According to PET-MAD-S 1.6 (machine-learned potential), Mg2STe (space group R3m) (+4.5% biaxial strain in the (0001) plane, other dimensions held) has a strain energy per atom of 33.07 meV per atom and an average in-plane stress (σxx + σyy)/2 (tensile > 0) of 3.807 GPa.